- ZrAg5 in P4/mmm: PET-OMat-S (machine-learned potential) ΔH_f -0.02 eV atom⁻¹
- Ta2V4CN2 in C2: r²SCAN ΔH_f -0.89 eV atom⁻¹